Calculated properties

- Co2 Ni4 Pd1 (R-3m, No. 166), (11-20) face, 5.0 Å thick film: r2SCAN+rVV10 vacuum work function 4.45 eV
- Ga1 Re1 Si1 (P4/nmm, No. 129): mTASK calculated direct band gap 1.181 eV